First-principles data

crystal & case & method & remark & result \\
\hline
gaseous Mg(O2CH) & name: (formato)magnesium & ωB97X-D3(BJ) & - & q_Hirshfeld(Mg) 0.40 e; Hirshfeld charge on the formato ligand -0.40 e; Hirshfeld atomic spin population of magnesium 0.93; Hirshfeld spin population on the formato ligand 0.07 \\
regular Hf-O bond near the a-HfO2/a-InGaZn4O7 interface & 1.7 Å into the amorphous HfO2 from interface 2, total charge 0, reaction: Hf-O + H2 → Hf-H + H-O & RPBE & one path at one site in one model; not checked against measurements & barrier for the forward reaction 0.30 eV; reverse barrier 0.56 eV; ΔE_rxn -0.27 eV \\